Computed values

| Crystal | Symmetry | Theory | Result |
|---|---|---|---|
| WRh2Pt4 | C2/m | r²SCAN | imaginary dielectric function ε$_{2}$ (interband only) at 3 eV 21; imaginary dielectric function ε$_{2}$ (interband only) at 5 eV 6.5 |
| CaIrZnAl | C2/m | r²SCAN | imaginary dielectric function ε$_{2}$ (interband only) at 3 eV 9.9; imaginary dielectric function ε$_{2}$ (interband only) at 5 eV 4.1 |
| La$_{5}$Zn$_{2}$Sn$_{5}$ intermetallic | C2/m, monoclinic | r²SCAN | imaginary dielectric function ε$_{2}$ (interband only) at 3 eV 14; imaginary dielectric function ε$_{2}$ (interband only) at 5 eV 8.9 |
| calcium scandium rhodium germanide Ca$_{2}$ScRh$_{5}$Ge$_{2}$ | P4/mbm, tetragonal | r²SCAN | imaginary dielectric function ε$_{2}$ (interband only) at 0.5 eV 85; imaginary dielectric function ε$_{2}$ (interband only) at 0.75 eV 43; imaginary dielectric function ε$_{2}$ (interband only) at 1 eV 28; imaginary dielectric function ε$_{2}$ (interband only) at 1.25 eV 21; imaginary dielectric function ε$_{2}$ (interband only) at 1.5 eV 17; imaginary dielectric function ε$_{2}$ (interband only) at 2 eV 14 |
| HfRhSn intermetallic | P-62m, hexagonal | r²SCAN | imaginary dielectric function ε$_{2}$ (interband only) at 3 eV 18; imaginary dielectric function ε$_{2}$ (interband only) at 5 eV 12 |
| Rh$_{4}$AsP | R-3m, rhombohedral | r²SCAN | imaginary dielectric function ε$_{2}$ (interband only) at 0.5 eV 27; imaginary dielectric function ε$_{2}$ (interband only) at 0.75 eV 14; imaginary dielectric function ε$_{2}$ (interband only) at 1 eV 14; imaginary dielectric function ε$_{2}$ (interband only) at 1.25 eV 15; imaginary dielectric function ε$_{2}$ (interband only) at 1.5 eV 14; imaginary dielectric function ε$_{2}$ (interband only) at 2 eV 16 |
| Pd$_{3}$AuIn intermetallic | Cmcm, orthorhombic | r²SCAN | imaginary dielectric function ε$_{2}$ (interband only) at 0.5 eV 48; imaginary dielectric function ε$_{2}$ (interband only) at 0.75 eV 35; imaginary dielectric function ε$_{2}$ (interband only) at 1 eV 24; imaginary dielectric function ε$_{2}$ (interband only) at 1.25 eV 20; imaginary dielectric function ε$_{2}$ (interband only) at 1.5 eV 19; imaginary dielectric function ε$_{2}$ (interband only) at 2 eV 16 |
| Ca2Pd4GaAs3 | P-4m2 | r²SCAN | imaginary dielectric function ε$_{2}$ (interband only) at 0.5 eV 82; imaginary dielectric function ε$_{2}$ (interband only) at 0.75 eV 39; imaginary dielectric function ε$_{2}$ (interband only) at 1 eV 27; imaginary dielectric function ε$_{2}$ (interband only) at 1.25 eV 21; imaginary dielectric function ε$_{2}$ (interband only) at 1.5 eV 17; imaginary dielectric function ε$_{2}$ (interband only) at 2 eV 9.1 |
| Ru$_{3}$Rh intermetallic | P-6m2, hexagonal | r²SCAN | imaginary dielectric function ε$_{2}$ (interband only) at 0.5 eV 125; imaginary dielectric function ε$_{2}$ (interband only) at 0.75 eV 81; imaginary dielectric function ε$_{2}$ (interband only) at 1 eV 68; imaginary dielectric function ε$_{2}$ (interband only) at 1.25 eV 48; imaginary dielectric function ε$_{2}$ (interband only) at 1.5 eV 48; imaginary dielectric function ε$_{2}$ (interband only) at 2 eV 54 |
| strontium copper gold phosphide SrCuAuP | P4/nmm, tetragonal | r²SCAN | imaginary dielectric function ε$_{2}$ (interband only) at 0.5 eV 33; imaginary dielectric function ε$_{2}$ (interband only) at 0.75 eV 19; imaginary dielectric function ε$_{2}$ (interband only) at 1 eV 11; imaginary dielectric function ε$_{2}$ (interband only) at 1.25 eV 11; imaginary dielectric function ε$_{2}$ (interband only) at 1.5 eV 10; imaginary dielectric function ε$_{2}$ (interband only) at 2 eV 7.3 |
| nickel ruthenium boride Ni$_{3}$RuB$_{2}$ | C2/m, monoclinic | r²SCAN | imaginary dielectric function ε$_{2}$ (interband only) at 3 eV 13; imaginary dielectric function ε$_{2}$ (interband only) at 5 eV 8.9 |
| titanium vanadium nitride Ti$_{3}$VN | Pm-3m, cubic | r²SCAN | imaginary dielectric function ε$_{2}$ (interband only) at 3 eV 17; imaginary dielectric function ε$_{2}$ (interband only) at 5 eV 5.4 |
| Zr$_{2}$TiAl$_{3}$ intermetallic | P6$_{3}$/mmc, hexagonal | r²SCAN | imaginary dielectric function ε$_{2}$ (interband only) at 3 eV 14; imaginary dielectric function ε$_{2}$ (interband only) at 5 eV 8.6 |
| SrMgAu2Sn | I-4m2 | r²SCAN | imaginary dielectric function ε$_{2}$ (interband only) at 0.5 eV 50; imaginary dielectric function ε$_{2}$ (interband only) at 0.75 eV 32; imaginary dielectric function ε$_{2}$ (interband only) at 1 eV 21; imaginary dielectric function ε$_{2}$ (interband only) at 1.25 eV 19; imaginary dielectric function ε$_{2}$ (interband only) at 1.5 eV 20; imaginary dielectric function ε$_{2}$ (interband only) at 2 eV 19 |
| YSc$_{2}$Au$_{4}$Zn intermetallic | R-3m, rhombohedral | r²SCAN | imaginary dielectric function ε$_{2}$ (interband only) at 0.5 eV 84; imaginary dielectric function ε$_{2}$ (interband only) at 0.75 eV 66; imaginary dielectric function ε$_{2}$ (interband only) at 1 eV 54; imaginary dielectric function ε$_{2}$ (interband only) at 1.25 eV 36; imaginary dielectric function ε$_{2}$ (interband only) at 1.5 eV 27; imaginary dielectric function ε$_{2}$ (interband only) at 2 eV 11 |
| Zn$_{15}$Ga intermetallic | P-6m2, hexagonal | r²SCAN | imaginary dielectric function ε$_{2}$ (interband only) at 3 eV 13; imaginary dielectric function ε$_{2}$ (interband only) at 5 eV 1.7 |
| LaFeNi$_{2}$ intermetallic | P6$_{3}$/mmc, hexagonal | r²SCAN | imaginary dielectric function ε$_{2}$ (interband only) at 3 eV 15; imaginary dielectric function ε$_{2}$ (interband only) at 5 eV 5.8 |
| TiCoRuSn intermetallic | F-43m, cubic | r²SCAN | imaginary dielectric function ε$_{2}$ (interband only) at 0.5 eV 30; imaginary dielectric function ε$_{2}$ (interband only) at 0.75 eV 16; imaginary dielectric function ε$_{2}$ (interband only) at 1 eV 8.5; imaginary dielectric function ε$_{2}$ (interband only) at 1.25 eV 16; imaginary dielectric function ε$_{2}$ (interband only) at 1.5 eV 19; imaginary dielectric function ε$_{2}$ (interband only) at 2 eV 12 |
| Ba3Ga2Si3 | Cmcm | r²SCAN | imaginary dielectric function ε$_{2}$ (interband only) at 0.5 eV 42; imaginary dielectric function ε$_{2}$ (interband only) at 0.75 eV 27; imaginary dielectric function ε$_{2}$ (interband only) at 1 eV 17; imaginary dielectric function ε$_{2}$ (interband only) at 1.25 eV 13; imaginary dielectric function ε$_{2}$ (interband only) at 1.5 eV 13; imaginary dielectric function ε$_{2}$ (interband only) at 2 eV 12 |
| LiGdPt$_{4}$ intermetallic | F-43m, cubic | r²SCAN | imaginary dielectric function ε$_{2}$ (interband only) at 3 eV 13; imaginary dielectric function ε$_{2}$ (interband only) at 5 eV 6.1 |
| Fe$_{2}$Ni intermetallic | Cmcm, orthorhombic | r²SCAN | imaginary dielectric function ε$_{2}$ (interband only) at 3 eV 15; imaginary dielectric function ε$_{2}$ (interband only) at 5 eV 5.7 |
| NiPt$_{2}$Ag intermetallic | R-3m, rhombohedral | r²SCAN | imaginary dielectric function ε$_{2}$ (interband only) at 3 eV 12; imaginary dielectric function ε$_{2}$ (interband only) at 5 eV 4.9 |
| TiTa$_{6}$W$_{5}$ intermetallic | Immm, orthorhombic | r²SCAN | imaginary dielectric function ε$_{2}$ (interband only) at 3 eV 18; imaginary dielectric function ε$_{2}$ (interband only) at 5 eV 20 |
| Zn2In2Ga3 | C2/m | r²SCAN | imaginary dielectric function ε$_{2}$ (interband only) at 3 eV 6.5; imaginary dielectric function ε$_{2}$ (interband only) at 5 eV 1.3 |